Task: estimate the HSE06+D3(BJ)//r2SCAN+rVV10 result for one platinum atom adsorbed on a 1T-phase SnS₂ monolayer (remark: the same calculation in r2SCAN+rVV10 missed its lab check on metal adatoms).
Answer: adatom adsorption energy, E_ads = E(slab+atom) − E(slab) − E(atom) -4.721 eV

Q: What does LAK on r2SCAN geometries give for an H on metal at interstitial H (charge -1) in amorphous In-Zn oxide (In:Zn = 1:3) (remark: such values missed their lab check, which had only other elements; a learned potential made the glass; some sites may ionize in a larger cell; some sites aren't minima in HSE06; some sites include a lasting rearrangement of the glass; most sites probably have a lower form)?
A: The mean abs(C_Q) for ²H over 28 sites is 0.058 MHz, the lowest absolute value of C_Q(²H) across 28 sites is 0.027 MHz, the ²H C_Q magnitude (max. of 28 sites) is 0.091 MHz, the site-to-site variation in the absolute ²H quadrupole coupling constant C_Q (1σ, 28 sites) is 0.014 MHz, the size of the quadrupole coupling C_Q of ²H, mean over the 3 sites where it's bonded to 1 In and 1 Zn is 0.071 MHz and the size of the quadrupole coupling C_Q of ²H, mean over the 4 sites where it's bonded to 1 In and 2 Zn is 0.052 MHz.

Q: What does PBEsol ΔSCF on r2SCAN+rVV10 geometries give for a C atom (bonded to 3 H and In, and to Hf of the surface) of intact adsorbed InMe3 on bare monoclinic HfO2(001) (coverage 0.95 per nm²) (remark: its lab check passed, but had no case like this; the surface is metastable, as it has a lower form)?
A: The C 1s BE (vs. E_vac of the adsorbate-free surface, one-point calibration to experiment) is 289.00 eV.

Task: estimate the DFT (r2SCAN) result for a single N₂ molecule in an interstitial position in amorphous 1:2 Ga-Zn oxide (averaged over sites adjacent to voids, E_F at the CBM, relative to N₂ gas) (remark: a learned potential made the glass; not checked against measurements; without dispersion).
Answer: formation energy at charge 0 0.26 eV

Task: estimate the RPBE//rev-vdW-DF2 result for atomic Cl adsorbed on Si-terminated tetragonal MoSi2(112) precovered with 6.5 Br per nm² (1.24 nm² cell) (remark: the same calculation in rev-vdW-DF2 missed its lab check on clean surfaces; the surface itself rearranges; the layer has a lower arrangement that the search missed).
Answer: E_ads (negative if bound) -2.42 eV and adsorption energy penalty vs. the clean surface (positive = weaker binding) 1.03 eV

Task: estimate the rev-vdW-DF2 result for SiH4 adsorbed on Si-terminated CoSi2(111) precovered with 1.3 iPr-amd per nm² (1.49 nm² cell, iPr-amd: N,N'-diisopropylacetamidinate) (remark: this method missed its lab check on clean surfaces).
Answer: E_ads (negative if bound) -0.24 eV

Q: What does r2SCAN+rVV10 give for WF6 adsorbed on Ge(111), with one H on each top Ge atom (coverage 0.80 per nm², intact) (remark: the gap nearly closes, so it's sensitive to the cell and method)?
A: The q_ads (Bader, net) is -0.15 e and the vacuum-level change caused by the adsorbate is 0.40 eV.

Q: What does HSE06 on r2SCAN geometries give for a Zn atom (with a share of the trapped electrons; neighbours O at 1.93, 2.00 and 2.05 Å; nearest metal Zn at 2.53 Å; 3.89 Å from the defect) at interstitial H (charge -1; as a hydroxyl; nearest metals Ga at 2.5 Å, In at 2.7 Å, In at 3.0 Å, Ga at 3.1 Å and Zn at 3.1 Å) in amorphous multicomponent oxide with In, Ga and Zn cations in a mole ratio of 1:2:1 (remark: such values missed their lab check; a learned potential made the glass; it may ionize in a larger cell; metals trap two of the electrons, and in HSE06 such forms are almost never as stable as charge +1)?
A: The QCC C_Q for Zn-67 is -14.3 MHz and the quadrupolar asymmetry parameter η_Q is 0.86.

Q: What does LAK on r2SCAN geometries give for a Ga atom (bonded to 4 O at 1.80 to 1.89 Å) in amorphous multicomponent oxide with In, Ga and Zn cations in a mole ratio of 1:4:1 (sample 6, generated by quenching, no defect introduced) (remark: such values missed their lab check; a learned potential made the glass; the sign means little, as η is near 1)?
A: The ⁷¹Ga quadrupolar coupling constant C_Q is 11.2 MHz.

Q: What does r2SCAN+rVV10 give for a C atom (in C2H5; bonded to 3 H and C) of reacted AlEt3 (split into C4H11AlO (with OH from the slab, with no bond to the surface) and C2H5 (on Si)) on Si₀.₅Ge₀.₅(100) with OH and H coadsorbed at the Si and Ge sites, respectively, of every dimer, on alternate sides of the row (surface coverage 0.82 nm⁻²) (remark: one random arrangement of the alloy; other products may be lower)?
A: The interatomic distance between bonded C and H atoms is 1.09 Å, the length of the C–C bond is 1.53 Å and the vertical distance above the highest heavy atom of the adsorbate-free surface is 1.2 Å.

Task: estimate the DFT (r2SCAN) result for a Zn atom (bonded to 4 O; to 5 O without the defect; 2.86 Å from the defect) at interstitial H (charge +1; as a hydroxyl; nearest metals Ga at 2.5 Å, Zn at 2.6 Å, Zn at 2.9 Å, Zn at 2.9 Å and Zn at 3.0 Å) in amorphous Ga-Zn oxide (Ga:Zn = 1:5) (remark: not checked against measurements; a learned potential made the glass; without the cell's charged background, about 0.2 eV higher per unit of positive charge; with the core hole its sign may differ).
Answer: initial-state Zn 1s core-level binding energy shift relative to the Zn average in the defect-free film 0.51 eV and Zn 1s BE shift (initial state only, same atom, defective minus pristine) 0.23 eV

Q: What does DFT (r2SCAN) give for Re incorporated on the Ga sublattice (Re_Ga) in Ga₃AlP₄ (space group P-43m) (alloy with ordered site occupancies) (remark: the spin is unsure)?
A: The unpaired-electron count n_unp at a net charge of +2 is 2, the unpaired-electron count n_unp at a net charge of +1 is 1, the unpaired-electron count n_unp at a net charge of 0 is 0.0, the unpaired-electron count n_unp at a net charge of -1 is 1, the μ_Re in the PAW sphere at defect charge state q = +2 is 1.32 μB and the μ_Re in the PAW sphere at defect charge state q = +1 is 0.71 μB.